Computed values

Crystal; Symmetry; Case; Method; Remark; Result
Ta5Ru; C2/m, no. 12; -3% axial strain in the [010] direction; r2SCAN; -; "near-Fermi-level density of states (DOS, window half-width ≈ 0.2 eV) 0.696 states/eV per atom; E_strain 10.77 meV/atom; axial stress under uniaxial loading (tensile positive) -6.687 GPa"
ZrTiGe2O8; Immm, no. 71; under 2.5 GPa; rigid-ion Morse (force field); -; atomic volume 10.4 Å³/atom
Mn2FeSi; P4/mmm; on the lattice of Mn2FeZn; HSE06; doubtful: it relaxed to a cell whose proportions differ from the given one's by over 8%; "near-Fermi-level density of states (DOS, window half-width ≈ 0.2 eV) 0.425 states/eV per atom; spin polarization near EF -34.85 %; largest single-site spin moment (m_max) 4.105 Bohr magnetons"
CsRb2MgBr5; Immm, no. 71; -; AM05; -; computed band gap 3.87 eV
AuH4WNS4; I-4, no. 82; in the unit cell of AgH4WNS4; HSE06+D3(BJ); without LO-TO splitting; highest-frequency Γ mode without LO–TO splitting 3412 cm⁻¹
Y4HfZrZn6; C2/m; -; BEEF-vdW; -; near-Fermi-level density of states (DOS, window half-width ≈ 0.4 eV) 0.932 states/eV per atom
Y2BiO2; I4/mmm, no. 139; -; r2SCAN; -; minimum optical phonon frequency ω_min at the Γ point (imaginary modes negative) 58.64 cm⁻¹
Au3TaS3Te; R3m, no. 160; -; PET-MAD-S 1.6 (machine-learned potential); -; "GH 19.97 GPa; E_VRH 51.21 GPa; elastic stiffness c11 71.06 GPa; elastic stiffness c12 24.77 GPa; elastic stiffness c13 29.81 GPa; elastic stiffness c33 46.81 GPa"